DFT results

Task: estimate the PBEsol result for PtMg2O4 (#65).
Answer: direction-averaged hole mass mh (harmonic mean) 1.602 mₑ